compound; space group; experiment; functional; remark; result
Hf2V2CN3; P4/mmm; -; SevenNet-0 (machine-learned potential); -; "Hill shear modulus 86.19 GPa; Hill-averaged Young's modulus 236.9 GPa; second-order elastic constant C11 452.3 GPa; second-order elastic constant C12 281.9 GPa; second-order elastic constant C13 189.1 GPa; second-order elastic constant C33 604.5 GPa"
trigonal GaAlAsBi; P3m1, trigonal; -; PET-OMAD-S (machine-learned potential); -; "Hill shear modulus 22.76 GPa; Hill-averaged Young's modulus 59.31 GPa; second-order elastic constant C11 77.97 GPa; second-order elastic constant C12 38.18 GPa; second-order elastic constant C13 30.28 GPa; second-order elastic constant C33 99.36 GPa"
tetragonal RuCd2; P4/mmm, tetragonal; -; PBEsol; -; "Hill shear modulus 42.81 GPa; Hill-averaged Young's modulus 113.0 GPa; second-order elastic constant C11 191.6 GPa; second-order elastic constant C12 14.66 GPa; second-order elastic constant C13 88.51 GPa; second-order elastic constant C33 198.6 GPa"
hexagonal TiNbCAs; P63mc, hexagonal; -; PET-MAD-S 1.6 (machine-learned potential); -; "Hill shear modulus 117.6 GPa; Hill-averaged Young's modulus 287.9 GPa; second-order elastic constant C11 300.6 GPa; second-order elastic constant C12 96.32 GPa; second-order elastic constant C13 116.3 GPa; second-order elastic constant C33 311.1 GPa"
tetragonal Al2SiS; I-42d, tetragonal; -; PET-OMAD-S (machine-learned potential); -; "Hill shear modulus 32.16 GPa; Hill-averaged Young's modulus 82.97 GPa; second-order elastic constant C11 92.54 GPa; second-order elastic constant C12 54.90 GPa; second-order elastic constant C13 49.43 GPa; second-order elastic constant C33 100.2 GPa"
tetragonal ordered Mg0.8Zn0.2O; I4/mmm, tetragonal; -; rigid-ion Morse (force field); -; "Hill shear modulus 103.0 GPa; Hill-averaged Young's modulus 257.5 GPa; second-order elastic constant C11 311.8 GPa; second-order elastic constant C12 94.80 GPa; second-order elastic constant C13 108.5 GPa; second-order elastic constant C33 300.8 GPa"
monoclinic RbNaMgO2; C2/c, monoclinic; -; MACE-MPA-0 (machine-learned potential); -; "Hill shear modulus 21.56 GPa; Hill-averaged Young's modulus 56.54 GPa; isotropic Poisson ratio (VRH) 0.311; longitudinal wave velocity of the polycrystalline aggregate 4.872 km/s; S-wave velocity of the polycrystalline material 2.551 km/s; θD from elastic constants 333.6 K"
hexagonal ZrNbTiN3; P6322, hexagonal; -; MACE-MPA-0 (machine-learned potential); -; "Hill shear modulus 118.1 GPa; Hill-averaged Young's modulus 311.8 GPa; second-order elastic constant C11 447.3 GPa; second-order elastic constant C12 172.4 GPa; second-order elastic constant C13 211.6 GPa; second-order elastic constant C33 538.8 GPa"
orthorhombic Rb2K2SrCa3Sb4; Fmm2, orthorhombic; -; PET-OMat-S (machine-learned potential); -; "Hill shear modulus 8.36 GPa; Hill-averaged Young's modulus 21.55 GPa; maximum zone-centre phonon frequency ω_max of the modelled cell 206.5 cm^-1; energy of mixing ΔE_mix (reference states: RbKCa2Sb2 and RbKSr2Sb2, both in space group P4mm) 3.699 meV per atom; isotropic Poisson ratio (VRH) 0.290; longitudinal wave velocity of the polycrystalline aggregate 3.011 km/s"
Pb4SSeTe2; R-3m; -; PBEsol; -; "Hill shear modulus 28.64 GPa; Hill-averaged Young's modulus 72.21 GPa; second-order elastic constant C11 87.11 GPa; second-order elastic constant C12 25.67 GPa; second-order elastic constant C13 39.09 GPa"
ScNaTe2; R3m; -; SevenNet-0 (machine-learned potential); -; "Hill shear modulus 6.31 GPa; Hill-averaged Young's modulus 17.54 GPa; second-order elastic constant C11 42.25 GPa; second-order elastic constant C12 17.24 GPa; second-order elastic constant C13 16.94 GPa; second-order elastic constant C33 50.42 GPa"
rhombohedral AlB4N5; R3m, rhombohedral; -; PET-MAD-S 1.6 (machine-learned potential); -; "Hill shear modulus 243.3 GPa; Hill-averaged Young's modulus 579.0 GPa; second-order elastic constant C11 674.1 GPa; second-order elastic constant C12 129.8 GPa; second-order elastic constant C13 81.43 GPa; second-order elastic constant C33 876.5 GPa"
orthorhombic ordered Ta0.5Nb1.5Ni; Fmm2, orthorhombic; -; MACE-MPA-0 (machine-learned potential); -; "Hill shear modulus 52.16 GPa; Hill-averaged Young's modulus 144.2 GPa; maximum zone-centre phonon frequency ω_max of the modelled cell 249.9 cm^-1; energy of mixing ΔE_mix (reference states: Ta2Ni and Nb2Ni, both in space group I4/mcm) -3.813 meV per atom; isotropic Poisson ratio (VRH) 0.383; longitudinal wave velocity of the polycrystalline aggregate 5.233 km/s"
tetragonal CsRbHfCl4Br2; I-4m2, tetragonal; -; PBEsol; -; "Hill shear modulus 6.28 GPa; Hill-averaged Young's modulus 15.93 GPa; maximum zone-centre phonon frequency ω_max of the modelled cell 307.8 cm^-1; isotropic Poisson ratio (VRH) 0.268; longitudinal wave velocity of the polycrystalline aggregate 2.195 km/s; S-wave velocity of the polycrystalline material 1.235 km/s"
cubic Ti3AlCo4; Im-3m, cubic; -; PET-OMat-S (machine-learned potential); -; "Hill shear modulus 83.28 GPa; Hill-averaged Young's modulus 213.3 GPa; maximum zone-centre phonon frequency ω_max of the modelled cell 319.3 cm^-1; energy of mixing ΔE_mix (reference states: TiCo and AlCo, both in space group Pm-3m) -32.38 meV per atom; isotropic Poisson ratio (VRH) 0.281; longitudinal wave velocity of the polycrystalline aggregate 6.458 km/s"
MgGa2HfO6; R3; -; PBEsol; -; "Hill shear modulus 76.68 GPa; Hill-averaged Young's modulus 201.4 GPa; second-order elastic constant C11 317.6 GPa; second-order elastic constant C12 157.4 GPa; second-order elastic constant C13 107.3 GPa"
δ-WN; P-6m2; WN (phase not stated): Young's modulus = 390 GPa (single crystal); PET-OMAD-S (machine-learned potential); -; "Hill shear modulus 116.7 GPa; Hill-averaged Young's modulus 316.1 GPa; second-order elastic constant C11 553.9 GPa; second-order elastic constant C12 214.3 GPa; second-order elastic constant C13 286.4 GPa; second-order elastic constant C33 571.0 GPa"
orthorhombic Hg3CdS2Se2; Cmm2, orthorhombic; -; PBEsol; -; "Hill shear modulus 14.88 GPa; Hill-averaged Young's modulus 40.98 GPa; isotropic Poisson ratio (VRH) 0.377; longitudinal wave velocity of the polycrystalline aggregate 3.233 km/s; S-wave velocity of the polycrystalline material 1.434 km/s; θD from elastic constants 160.9 K"
tetragonal Ag2CdGeSe4; I-4, tetragonal; -; PBEsol; -; "Hill shear modulus 14.69 GPa; Hill-averaged Young's modulus 40.52 GPa; second-order elastic constant C11 68.88 GPa; second-order elastic constant C12 50.04 GPa; second-order elastic constant C13 50.10 GPa; second-order elastic constant C33 66.05 GPa"
hexagonal KAgTe; P63/mmc, hexagonal; -; SevenNet-l3i5 (machine-learned potential); -; "Hill shear modulus 11.74 GPa; Hill-averaged Young's modulus 29.96 GPa; second-order elastic constant C11 61.51 GPa; second-order elastic constant C12 28.89 GPa; second-order elastic constant C13 9.65 GPa; second-order elastic constant C33 20.31 GPa"
tetragonal CaZn3O4; P-4m2, tetragonal; -; MACE-MPA-0+D3(BJ) (machine-learned potential); -; "Hill shear modulus 21.44 GPa; Hill-averaged Young's modulus 60.30 GPa; second-order elastic constant C11 172.9 GPa; second-order elastic constant C12 68.55 GPa; second-order elastic constant C13 97.82 GPa; second-order elastic constant C33 109.4 GPa"
Ru2HfGe2; I4/mmm; -; PET-OMat-S (machine-learned potential); -; "Hill shear modulus 41.05 GPa; Hill-averaged Young's modulus 114.3 GPa; second-order elastic constant C11 217.7 GPa; second-order elastic constant C12 154.8 GPa; second-order elastic constant C13 143.1 GPa; second-order elastic constant C33 274.8 GPa"
tetragonal Ti8Mo2NiPd; I4/mmm, tetragonal; -; EAM (force field); doubtful: the cell is unstable against strain in DFT; "Hill shear modulus 47.77 GPa; Hill-averaged Young's modulus 128.5 GPa; second-order elastic constant C11 233.7 GPa; second-order elastic constant C12 64.84 GPa; second-order elastic constant C13 125.5 GPa; second-order elastic constant C33 150.4 GPa"
tetragonal CsBaAs; P4/nmm, tetragonal; -; PBEsol; -; "Hill shear modulus 7.21 GPa; Hill-averaged Young's modulus 19.10 GPa; second-order elastic constant C11 28.23 GPa; second-order elastic constant C12 18.03 GPa; second-order elastic constant C13 10.01 GPa"